According to r²SCAN, Zn substituting for Ni in Hf3NiSi3 (C2/m) (1 in 6) has a length of lattice vector a of 9.761 Å, a lattice parameter b of 3.799 Å, a unit-cell edge length c of 12.82 Å, an average nearest-neighbor distance at the 4-coordinate dopant site of 2.418 Å and a lattice volume change on a per-atom basis of 0.541 %.

In experiments on undoped PbO (tetragonal, P4/nmm), the band gap is 1.9 eV (indirect). At the HSE06 level, a molybdenum substitutional on lead in α-lead(II) oxide (P4/nmm, no. 129) (1 in 16) shows a theoretical largest eigenvalue gap in the neighborhood of the Fermi level of 0.980 eV, a theoretical energy separation between the highest filled and lowest empty states of 0.250 eV, a total spin moment per cell of 1.998 Bohr magnetons and a largest on-site spin moment of 1.704 Bohr magnetons.

At the PET-OMat-S (machine-learned potential) level, a lithium substitutional on palladium in CaPd4Ge2 (P4_2/mnm, no. 136) (1 in 16) shows a substitution energy E_sub of 0.16 eV.

According to HSE06, a (10-11) slab of Mg6PtAg2 (P-3m1, no. 164) (11.0 Å film) has a work function Φ of 3.29 eV.

According to PET-OMat-S (machine-learned potential), a neutral Ni vacancy (site 2 of 2) in CoNi2CuAl4 (P4mm) (32-atom cell, from the pure elements) has a formation enthalpy of 1.19 eV.

At the SOGGA level, a neutral manganese-on-palladium antisite defect (site 2 of 5) in HfMnPd14 (P4/mmm, no. 123) (32-atom cell, from the pure elements) (remark: doubtful: it includes the strain energy of another functional's geometry) shows a formation enthalpy of 1.25 eV.

According to HSE06, the (10-10) surface of CoPt5 (P-62m) (12.3 Å film) has a theoretical VBM–CBM gap of 0.00 eV.

At the vdW-DF-C09 level, TlCdSb (Pnma, no. 62) shows a theoretical VBM–CBM gap of 0.00 eV.